DFT results

Calculations on Mg₅Ga₂Sn (space group I4/mcm) with r2SCAN meta-GGA yield a nearest neighbours (Ga–Ga) of 2.54 Å, a nearest neighbours (Mg–Ga) of 2.79 Å and a nearest neighbours (Mg–Sn) of 3.03 Å.
With r2SCAN meta-GGA, we obtain for Sr₃Pd₈Au (space group R3̄m) a nearest neighbours (Pd–Pd) of 2.72 Å, a nearest neighbours (Pd–Au) of 2.77 Å and a nearest neighbours (Sr–Pd) of 3.13 Å.
With r2SCAN+rVV10, we obtain for Rb₃Ce₃TiTe₈ (space group R3̄m) a nearest neighbours (Ti–Te) of 2.86 Å, a nearest neighbours (Ce–Te) of 3.17 Å and a nearest neighbours (Rb–Te) of 3.60 Å.
Calculations on KBe₂MoF₈ (space group R3̄) with r2SCAN+U yield a nearest neighbours (Be–F) of 1.47 Å, a nearest neighbours (Mo–F) of 2.07 Å and a nearest neighbours (K–F) of 2.84 Å.